With a dielectric-dependent hybrid with spin–orbit coupling, we obtain for the β-Al0.75In0.25GaO3/β-(Al0.75In0.25)2O3 heterojunction grown on β-(Al0.75In0.25)2O3(001) (remark: this method failed a lab check: barrier for holes) a band offset VBM(β-Al0.75In0.25GaO3) − VBM(β-(Al0.75In0.25)2O3) of 0.215 eV.

Calculations on the silver niobate/sodium antimonate heterojunction grown on La0.5Y0.5GaO3(001) with a dielectric-dependent hybrid with spin–orbit coupling yield a band offset VBM(AgNbO3) − VBM(NaSbO3) of 1.92 eV, a theoretical bandgap of AgNbO3 of 2.01 eV and a theoretical bandgap of NaSbO3 of 3.75 eV.

Calculations on GaN/Al0.75Ga0.25N on GaN(0001) with HSE06 with spin–orbit coupling (remark: this method failed a lab check: barrier for holes) yield a band offset VBM(GaN) − VBM(Al0.75Ga0.25N) of 0.426 eV.

Calculations on the magnesium selenide/aluminum arsenide heterojunction grown on In0.3125Ga0.6875As(110) with HSE06 with spin–orbit coupling yield a band offset VBM(MgSe) − VBM(AlAs) of -1.55 eV, a theoretical bandgap of MgSe of 3.50 eV and a theoretical bandgap of AlAs of 1.90 eV.

With HSE06 with spin–orbit coupling, we obtain for the germanium/Al0.4375Ga0.5625As0.375P0.625 heterojunction grown on GaAs(110) a band offset VBM(Ge) − VBM(Al0.4375Ga0.5625As0.375P0.625) of 1.06 eV, a theoretical bandgap of Ge of 0.711 eV and a theoretical bandgap of Al0.4375Ga0.5625As0.375P0.625 of 1.95 eV.

With a dielectric-dependent hybrid with spin–orbit coupling, we obtain for K0.5Na0.5SbO3/AgTaO3 on KTaO3(001) a band offset VBM(K0.5Na0.5SbO3) − VBM(AgTaO3) of -0.901 eV, a theoretical bandgap of K0.5Na0.5SbO3 of 1.95 eV and a theoretical bandgap of AgTaO3 of 3.23 eV.

With a dielectric-dependent hybrid with spin–orbit coupling, we obtain for the calcium stannate/lead titanate heterojunction grown on Sr0.5Ca0.5HfO3(001) a band offset VBM(CaSnO3) − VBM(PbTiO3) of -1.87 eV, a theoretical bandgap of CaSnO3 of 4.61 eV and a theoretical bandgap of PbTiO3 of 2.30 eV.

Calculations on ZnSe/AlP on GaAs0.34P0.66(110) with HSE06 with spin–orbit coupling yield a band offset VBM(ZnSe) − VBM(AlP) of 0.153 eV, a theoretical bandgap of ZnSe of 2.33 eV and a theoretical bandgap of AlP of 2.21 eV.